r²SCAN-D4/SMD//B3LYP-D4 run on Si–N bond cleavage in SiH(NH2)2–NHSiH3 (cluster model of H-rich nitride or polysilazane) by H3PO4 in aqueous solution, plus 3 explicit H2O, etchant conc. 1 M, proceeding associatively (remark: this method missed its lab check) finished: Gibbs energy of the third reaction intermediate (adduct) minus the summed Gibbs energies of the individual reactants at 25 °C = -54.9 kJ/mol, ΔG(separated reactants → adduct Int4) at 25 °C = -86.6 kJ/mol, relative Gibbs energy of transition state 5 (Si–N scission, 25 °C, separated reactants = 0) = -68.3 kJ/mol, ΔG of the product complex vs. separated reactants (25 °C) = -105.4 kJ/mol
PBE0-D3(BJ)/SMD//B3LYP-D4 run on the aqueous cleavage of the Si-O bond of Si(OH)F2-OSiH3 (a cluster model of SiO2) by HO2⁻ (keeping its O-O bond), 3 further explicit waters, etchant at 1 mol/L, associative path (remark: this method missed its lab check) finished: Gibbs energy of the third reaction intermediate (adduct) minus the summed Gibbs energies of the individual reactants at 25 °C = 23.2 kJ/mol, ΔG(TS4) vs. separated reactants (Si–O cleavage, 25 °C) = 24.8 kJ/mol, ΔG of the product complex vs. separated reactants (25 °C) = -22.8 kJ/mol
ωB97M-V/SMD//B3LYP-D4 run on aqueous cleavage of the In-O bond of In(OH)2(H2O)-OZn(OH)(H2O)2 (a cluster model of an oxide of In, Ga, Zn or Sn, such as IGZO or ITO) by HF2⁻, explicit solvation by 3 further H2O, 1 mol dm⁻³ etchant, mechanism in which the metal first coordinates the new ligand (remark: this method missed its lab check; includes the metal's uptake of water; the metal may hold too few waters; forms with a further bridge, which can be much lower, were left out) finished: IM3 free energy (ΔG) measured from the separate reactants at 25 °C with a new group other than water attached to the metal before bond cleavage = -21.4 kJ/mol, ΔG(TS4) vs. separated reactants (In–O cleavage, 25 °C) = -14.4 kJ/mol, ΔG of the product complex vs. separated reactants (25 °C) = -21.0 kJ/mol
LC-ωPBE-D3(BJ)/SMD//B3LYP-D4 run on the aqueous cleavage of the Si-N bond of Si(NH2)3-N(SiH3)2 (a cluster model of silicon nitride) by NH2OH (by its O), 3 further explicit waters, etchant at 1 mol/L, associative path (remark: this method missed its lab check) finished: Gibbs energy of the third reaction intermediate (adduct) minus the summed Gibbs energies of the individual reactants at 25 °C = -6.7 kJ/mol, ΔG(TS4) vs. separated reactants (Si–N cleavage, 25 °C) = 67.2 kJ/mol, ΔG of the product complex vs. separated reactants (25 °C) = -24.9 kJ/mol
ωB97M-V/SMD//B3LYP-D4 run on the aqueous cleavage of the Si-N bond of Si(NH2)2(OH)-NHSiH3 (a cluster model of silicon nitride) by HCl, 3 further explicit waters, etchant at 1 mol/L, its parts already together, associative path (remark: this method missed its lab check) finished: Gibbs energy of the third reaction intermediate (adduct) minus the summed Gibbs energies of the individual reactants at 25 °C = 3.6 kJ/mol, Gibbs energy of the fourth transition state relative to the separated reactants (Si-N breaks and Si-Cl breaks, 25 °C) = 13.6 kJ/mol, ΔG of the product complex vs. separated reactants (25 °C) = -43.8 kJ/mol
PBE0-D3(BJ)/SMD//B3LYP-D4 run on aqueous cleavage of the Si-N bond of Si(NH2)3-N(SiH3)2 (a cluster model of silicon nitride) by acetic acid, plus 3 explicit H2O, etchant conc. 1 M, proceeding associatively (remark: this method missed its lab check) finished: Gibbs energy of the third reaction intermediate (adduct) minus the summed Gibbs energies of the individual reactants at 25 °C = -14.9 kJ/mol, ΔG(TS4) vs. separated reactants (Si–N cleavage, 25 °C) = 59.3 kJ/mol, ΔG of the product complex vs. separated reactants (25 °C) = -41.2 kJ/mol
PBE0-D3(BJ)/SMD//B3LYP-D4 run on Ge(SiH3)(OH)2-SiH3 + HO2⁻ reaction in aqueous solution (Ge–Si bond oxidation, SiGe cluster model), explicit solvation by 2 extra waters, 1 molar etchant, oxidation in more than one elementary step (remark: this method missed its lab check) finished: Gibbs energy of the third intermediate relative to the separated reactants (with the bond broken and nothing in its place, 25 °C) = -0.5 kJ/mol, Gibbs energy of the fourth transition state relative to the separated reactants (Ge-O forms and O-O breaks, 25 °C) = 27.3 kJ/mol, ΔG of the product complex vs. separated reactants (25 °C) = -442.3 kJ/mol
LC-ωPBE-D3(BJ)/SMD//B3LYP-D4 run on Ta–O bond cleavage in TaO(OH)2-OTaO(OH)2 (Ta2O5 cluster model) by HF2⁻ and NH4⁺ in aqueous solution, 3 extra explicit H2O, [preassociated etchant] = 1 M, via initial coordination of the entering group to the metal (remark: this method missed its lab check; includes the metal's uptake of water; the metal may hold too few waters; forms with a further bridge, which can be much lower, were left out) finished: IM3 free energy (ΔG) measured from the separate reactants at 25 °C with a new group other than water attached to the metal before bond cleavage = -129.1 kJ/mol, ΔG of the product complex vs. separated reactants (25 °C) = -88.5 kJ/mol
ωB97M-V/SMD//B3LYP-D4 run on aqueous cleavage of the B-N bond of B(OH)2-NHB(NH2)2 (a cluster model of boron nitride) by F⁻, plus 3 explicit H2O, etchant conc. 1 M, proceeding associatively (remark: this method missed its lab check) finished: Gibbs energy of the third reaction intermediate (adduct) minus the summed Gibbs energies of the individual reactants at 25 °C = 61.7 kJ/mol, ΔG(TS4) vs. separated reactants (B–N cleavage, 25 °C) = 73.2 kJ/mol, ΔG of the product complex vs. separated reactants (25 °C) = 8.6 kJ/mol
PBE0-D3(BJ)/SMD//B3LYP-D4 run on aqueous cleavage of the Si-O bond of SiF3-OAs(OH)2 (a cluster model of arsenic-doped oxide) by HF with H3O⁺, explicit solvation by 3 extra waters, 1 molar etchant in preassociated form, associative channel (remark: this method missed its lab check) finished: Gibbs energy of the third reaction intermediate (adduct) minus the summed Gibbs energies of the individual reactants at 25 °C = 13.8 kJ/mol, ΔG(TS4) vs. separated reactants (Si–O cleavage, 25 °C) = 25.1 kJ/mol, ΔG of the product complex vs. separated reactants (25 °C) = 8.1 kJ/mol
PBE0-D3(BJ)/SMD//B3LYP-D4 run on the aqueous cleavage of the Ge-N bond of Ge(OH)3-NH2 (a cluster model of the oxidised surface of a nitride of Ge) by F⁻, 3 further explicit waters, etchant at 1 mol/L, associative path (remark: this method missed its lab check) finished: Gibbs energy of the third reaction intermediate (adduct) minus the summed Gibbs energies of the individual reactants at 25 °C = 22.6 kJ/mol, ΔG(TS4) vs. separated reactants (Ge–N cleavage, 25 °C) = 37.2 kJ/mol, ΔG of the product complex vs. separated reactants (25 °C) = -4.7 kJ/mol
PBE0-D3(BJ)/SMD//B3LYP-D4 run on aqueous cleavage of the Si-N bond of Si(SiH3)(NH2)2-NHSiH3 (a cluster model of silicon-rich nitride) by water (helped by H3PO4), plus 3 explicit H2O, etchant conc. 1 M, proceeding associatively (remark: this method missed its lab check) finished: Gibbs energy of the third reaction intermediate (adduct) minus the summed Gibbs energies of the individual reactants at 25 °C = -24.6 kJ/mol, ΔG(separated reactants → adduct Int4) at 25 °C = -33.6 kJ/mol, relative Gibbs energy of transition state 5 (Si–N scission, 25 °C, separated reactants = 0) = -28.0 kJ/mol, ΔG of the product complex vs. separated reactants (25 °C) = -82.4 kJ/mol
r²SCAN-D4/SMD//B3LYP-D4 run on HF2⁻-mediated Si–O bond scission in [SiF3–OB(OH)3]⁻ (borosilicate glass cluster model) in water, plus 3 explicit H2O, etchant conc. 1 M, proceeding associatively (remark: this method missed its lab check; continuum solvation is poor at so high a charge) finished: Gibbs energy of the third reaction intermediate (adduct) minus the summed Gibbs energies of the individual reactants at 25 °C = -18.5 kJ/mol, ΔG(TS4) vs. separated reactants (Si–O cleavage, 25 °C) = 5.4 kJ/mol, ΔG of the product complex vs. separated reactants (25 °C) = -37.5 kJ/mol
PBE0-D3(BJ)/SMD//B3LYP-D4 run on hydrolytic cleavage of the silicon–nitrogen bond of the SiCN model compound Si(CH3)(NH2)2-NHSiH3 facilitated by aqueous H3PO4, plus 3 explicit H2O, etchant conc. 1 M, proceeding associatively (remark: this method missed its lab check) finished: Gibbs energy of the third reaction intermediate (adduct) minus the summed Gibbs energies of the individual reactants at 25 °C = -31.7 kJ/mol, ΔG(TS4) vs. separated reactants (Si–N cleavage, 25 °C) = -17.7 kJ/mol, ΔG of the product complex vs. separated reactants (25 °C) = -79.3 kJ/mol
LC-ωPBE-D3(BJ)/SMD//B3LYP-D4 run on aqueous cleavage of the Al-O bond of Al(OH)2(H2O)-OSi(OH)3 (a cluster model of a silicate of Al) by oxalic acid, explicit solvation by 3 further H2O, 1 mol dm⁻³ etchant, mechanism in which the metal first coordinates the new ligand (remark: this method missed its lab check; includes the metal's uptake of water; the metal may hold too few waters; forms with a further bridge, which can be much lower, were left out) finished: IM3 free energy (ΔG) measured from the separate reactants at 25 °C with a new group other than water attached to the metal before bond cleavage = -58.5 kJ/mol, ΔG(TS4) vs. separated reactants (Al–O cleavage, 25 °C) = -35.5 kJ/mol, ΔG of the product complex vs. separated reactants (25 °C) = -46.0 kJ/mol
ωB97M-V/C-PCM//B3LYP-D4 run on the aqueous cleavage of the Si-N bond of Si(NH2)2F-NHSiH3 (a cluster model of silicon nitride) by HF, 3 further explicit waters, etchant at 1 mol/L, associative path (remark: this method missed its lab check) finished: Gibbs energy of the third reaction intermediate (adduct) minus the summed Gibbs energies of the individual reactants at 25 °C = -77.8 kJ/mol, ΔG(separated reactants → adduct Int4) at 25 °C = -27.4 kJ/mol, TS5 Gibbs free energy w.r.t. reactants at infinite separation (H transfer, 25 °C) = -25.2 kJ/mol, G_rel of the 5th intermediate (adduct, T = 25 °C, referenced to separated reactants) = -42.1 kJ/mol, Gibbs free energy of TS6 (Si-N bond cleavage) relative to the separated reactants at 25 °C = -28.3 kJ/mol, ΔG of the product complex vs. separated reactants (25 °C) = -106.8 kJ/mol
ωB97M-V/SMD//B3LYP-D4 run on reaction in which H2PO4⁻ helps water split the Si–N bond of the silicon nitride model fragment SiF3-N(SiH3)2 in an aqueous medium, plus 3 explicit H2O, etchant conc. 1 M, proceeding associatively (remark: this method missed its lab check) finished: Gibbs energy of the third reaction intermediate (adduct) minus the summed Gibbs energies of the individual reactants at 25 °C = -10.8 kJ/mol, TS4 Gibbs energy ΔG referenced to the separate reactants at 25 °C (transfer of hydrogen) = 19.2 kJ/mol, ΔG(separated reactants → adduct Int4) at 25 °C = 8.1 kJ/mol, ΔG of the product complex vs. separated reactants (25 °C) = -31.4 kJ/mol
ωB97M-V/C-PCM//B3LYP-D4 run on HF2⁻ attack on a Si(OH)F2-OSiH3 cluster representing SiO2 with Si–O bond rupture in aqueous medium, plus 2 explicit H2O, etchant conc. 1 M, proceeding associatively (remark: this method missed its lab check) finished: Gibbs energy of the third reaction intermediate (adduct) minus the summed Gibbs energies of the individual reactants at 25 °C = -3.9 kJ/mol, ΔG(TS4) vs. separated reactants (Si–O cleavage, 25 °C) = -0.6 kJ/mol, ΔG of the product complex vs. separated reactants (25 °C) = -18.8 kJ/mol
LC-ωPBE-D3(BJ)/SMD//B3LYP-D4 run on aqueous cleavage of the Si-O bond of Si-OH at a corner of the cage Si4O6, whose other corners bear H (a cluster model of SiO2) by HF, plus 3 explicit H2O, etchant conc. 1 M, proceeding associatively (remark: this method missed its lab check) finished: Gibbs energy of the third reaction intermediate (adduct) minus the summed Gibbs energies of the individual reactants at 25 °C = 16.3 kJ/mol, G_rel of TS4 (Si-O scission, H transfer, T = 25 °C, isolated reactants as zero) = 34.3 kJ/mol
LC-ωPBE-D3(BJ)/SMD//B3LYP-D4 run on the aqueous cleavage of the Si-N bond of Si(NH2)3-N(CH3)SiH3 (a cluster model of SiCN) by water, 3 further explicit waters, in pure water, associative path (remark: this method missed its lab check) finished: Gibbs energy of the third reaction intermediate (adduct) minus the summed Gibbs energies of the individual reactants at 25 °C = 51.4 kJ/mol, ΔG(TS4) vs. separated reactants (Si–N cleavage, 25 °C) = 67.1 kJ/mol, ΔG of the product complex vs. separated reactants (25 °C) = -50.2 kJ/mol
ωB97M-V/SMD//B3LYP-D4 run on HF2⁻ attack on a Ge(OH)F2-OGe(OH)3 cluster representing GeO2 with Ge–O bond rupture in aqueous medium, plus 3 explicit H2O, etchant conc. 1 M, proceeding associatively (remark: this method missed its lab check) finished: Gibbs energy of the third reaction intermediate (adduct) minus the summed Gibbs energies of the individual reactants at 25 °C = -54.5 kJ/mol, ΔG(TS4) vs. separated reactants (Ge–O cleavage, 25 °C) = -33.0 kJ/mol, ΔG of the product complex vs. separated reactants (25 °C) = -60.5 kJ/mol
PBE0-D3(BJ)/SMD//B3LYP-D4 run on aqueous cleavage of the Si-O bond of Si(OSiH3)F2-OSiH3 (a cluster model of SiO2) by water (helped by acetic acid), plus 3 explicit H2O, etchant conc. 1 M, proceeding associatively (remark: this method missed its lab check) finished: Gibbs energy of the third reaction intermediate (adduct) minus the summed Gibbs energies of the individual reactants at 25 °C = 42.1 kJ/mol, ΔG(TS4) vs. separated reactants (Si–O cleavage, 25 °C) = 44.7 kJ/mol, ΔG of the product complex vs. separated reactants (25 °C) = 26.6 kJ/mol
PBE0-D3(BJ)/SMD//B3LYP-D4 run on HF-induced splitting of Si(NH2)3-NHCH3 (SiCN model cluster) at its Si–N bond with H3O⁺ as co-reactant under aqueous conditions, explicit solvation by 3 extra waters, 1 molar etchant in preassociated form, associative channel (remark: this method missed its lab check) finished: Gibbs energy of the third reaction intermediate (adduct) minus the summed Gibbs energies of the individual reactants at 25 °C = -125.3 kJ/mol, free energy ΔG at 25 °C of transition state 4 (formation of the Si-F bond) relative to the free reactants = -80.4 kJ/mol, ΔG(separated reactants → adduct Int4) at 25 °C = -158.4 kJ/mol, relative Gibbs energy of transition state 5 (Si–N scission, 25 °C, separated reactants = 0) = -116.7 kJ/mol, ΔG of the product complex vs. separated reactants (25 °C) = -204.5 kJ/mol
r²SCAN-D4/SMD//B3LYP-D4 run on the aqueous cleavage of the Si-Si bond of Si(SiH3)(OH)2-SiH3 (a cluster model of silicon) by water (helped by ethylenediamine), 3 further explicit waters, etchant at 1 mol/L, associative path (remark: this method missed its lab check) finished: G(Int3) − G(separated reactants) at 25 °C (Int3: bond cleaved, new group on the centre) = -9.4 kJ/mol, TS4 Gibbs energy ΔG referenced to the separate reactants at 25 °C (transfer of hydrogen) = -8.1 kJ/mol, ΔG of the product complex vs. separated reactants (25 °C) = -108.5 kJ/mol
ωB97M-V/C-PCM//B3LYP-D4 run on cleavage of the Si–N bond in the silicon nitride model cluster Si(NH2)2F-NHSiH3 by aqueous HF2⁻ in the presence of NH4⁺, explicit solvation by 3 extra waters, 1 molar etchant in preassociated form, associative channel (remark: this method missed its lab check) finished: Gibbs energy of the third reaction intermediate (adduct) minus the summed Gibbs energies of the individual reactants at 25 °C = -68.0 kJ/mol, TS4 Gibbs energy ΔG referenced to the separate reactants at 25 °C (transfer of hydrogen) = -9.9 kJ/mol, ΔG(separated reactants → adduct Int4) at 25 °C = -14.5 kJ/mol, TS5 Gibbs free energy w.r.t. reactants at infinite separation (H transfer, 25 °C) = -12.3 kJ/mol, G_rel of the 5th intermediate (adduct, T = 25 °C, referenced to separated reactants) = -31.1 kJ/mol, Gibbs free energy of TS6 (Si-N bond cleavage) relative to the separated reactants at 25 °C = -9.3 kJ/mol
ωB97M-V/C-PCM//B3LYP-D4 run on the aqueous cleavage of the Ge-N bond of Ge(OH)3-NHGe(OH)3 (a cluster model of the oxidised surface of a nitride of Ge) by OH⁻, 3 further explicit waters, etchant at 1 mol/L, associative path (remark: this method missed its lab check) finished: Gibbs energy of the third reaction intermediate (adduct) minus the summed Gibbs energies of the individual reactants at 25 °C = -12.4 kJ/mol, ΔG of the product complex vs. separated reactants (25 °C) = -39.8 kJ/mol
ωB97M-V/C-PCM//B3LYP-D4 run on cleavage of the Si–N bond in the silicon nitride model cluster Si(NH2)2(OH)-NHSiH3 by aqueous HF2⁻ in the presence of NH4⁺, explicit solvation by 3 extra waters, 1 molar etchant in preassociated form, associative channel (remark: this method missed its lab check) finished: Gibbs energy of the third reaction intermediate (adduct) minus the summed Gibbs energies of the individual reactants at 25 °C = -42.5 kJ/mol, TS4 Gibbs energy ΔG referenced to the separate reactants at 25 °C (transfer of hydrogen) = -13.0 kJ/mol, ΔG(separated reactants → adduct Int4) at 25 °C = -14.4 kJ/mol, TS5 Gibbs free energy w.r.t. reactants at infinite separation (H transfer, 25 °C) = -2.0 kJ/mol, G_rel of the 5th intermediate (adduct, T = 25 °C, referenced to separated reactants) = -4.5 kJ/mol, Gibbs free energy of TS6 (Si-N bond cleavage) relative to the separated reactants at 25 °C = 1.8 kJ/mol
ωB97M-V/SMD//B3LYP-D4 run on aqueous cleavage of the Si-N bond of Si(NH2)2F-NHSiH3 (a cluster model of silicon nitride) by water (helped by NH4⁺), plus 3 explicit H2O, etchant conc. 1 M, proceeding associatively (remark: this method missed its lab check) finished: Gibbs energy of the third reaction intermediate (adduct) minus the summed Gibbs energies of the individual reactants at 25 °C = -21.1 kJ/mol, TS4 Gibbs energy ΔG referenced to the separate reactants at 25 °C (transfer of hydrogen) = -9.5 kJ/mol, ΔG(separated reactants → adduct Int4) at 25 °C = -22.1 kJ/mol, Gibbs energy of the fifth transition state relative to the separated reactants (Si-O forms and H transfer, 25 °C) = 3.3 kJ/mol, G_rel of the 5th intermediate (adduct, T = 25 °C, referenced to separated reactants) = -36.0 kJ/mol, Gibbs energy of the sixth transition state relative to the separated reactants (2 H transfers, 25 °C) = -10.7 kJ/mol
ωB97M-V/SMD//B3LYP-D4 run on acid attack by aqueous H3O⁺ that hydrolyzes the Si-O bond of the Si oxynitride model cluster Si(NH2)3-OSiH3, plus 3 explicit H2O, etchant conc. 1 M, proceeding associatively (remark: this method missed its lab check) finished: Gibbs energy of the third reaction intermediate (adduct) minus the summed Gibbs energies of the individual reactants at 25 °C = -110.6 kJ/mol, ΔG(TS4) vs. separated reactants (2 H transfers, 25 °C) = -9.3 kJ/mol, ΔG(separated reactants → adduct Int4) at 25 °C = -10.9 kJ/mol, relative Gibbs energy of transition state 5 (Si–O scission, 25 °C, separated reactants = 0) = -7.1 kJ/mol, ΔG of the product complex vs. separated reactants (25 °C) = -70.5 kJ/mol
PBE0-D3(BJ)/SMD//B3LYP-D4 run on NH3-mediated Si–O bond scission in the SiO2 model cluster Si(OSiH3)F2-OSiH3 in water, plus 3 explicit H2O, etchant conc. 1 M, proceeding associatively (remark: this method missed its lab check) finished: Gibbs energy of the third reaction intermediate (adduct) minus the summed Gibbs energies of the individual reactants at 25 °C = 47.5 kJ/mol, ΔG(TS4) vs. separated reactants (Si–O cleavage, 25 °C) = 51.8 kJ/mol, ΔG of the product complex vs. separated reactants (25 °C) = 23.0 kJ/mol
ωB97M-V/C-PCM//B3LYP-D4 run on the aqueous cleavage of the Si-Ge bond of Si(GeH3)(OH)2-GeH3 (a cluster model of SiGe) by H2F3⁻, 3 further explicit waters, etchant at 1 mol/L, associative path (remark: this method missed its lab check) finished: G(Int3) − G(separated reactants) at 25 °C (Int3: bond cleaved, new group on the centre) = 27.6 kJ/mol, ΔG(TS4) vs. separated reactants (5 H transfers, 25 °C) = 26.3 kJ/mol, ΔG of the product complex vs. separated reactants (25 °C) = -90.9 kJ/mol
ωB97M-V/C-PCM//B3LYP-D4 run on the aqueous cleavage of the Si-N bond of Si(NH2)2-NH in the ring Si(NH2)2NH(SiH2NH)2 (a cluster model of silicon nitride) by HF with H3O⁺, 3 further explicit waters, etchant at 1 mol/L, its parts already together, associative path (remark: this method missed its lab check) finished: Gibbs energy of the third reaction intermediate (adduct) minus the summed Gibbs energies of the individual reactants at 25 °C = -91.4 kJ/mol, ΔG(TS4) vs. separated reactants (2 H transfers, 25 °C) = -62.5 kJ/mol, ΔG(separated reactants → adduct Int4) at 25 °C = -136.2 kJ/mol, relative Gibbs energy of transition state 5 (Si–N scission, 25 °C, separated reactants = 0) = -109.5 kJ/mol, ΔG of the product complex vs. separated reactants (25 °C) = -187.7 kJ/mol